With HISS, we obtain for Ca$_{2}$Cu$_{4}$Te$_{3}$Se (space group Cm) a calculated smallest direct gap of 2.018 eV and a hole mass (harmonic mean over directions) of 0.295 m_e.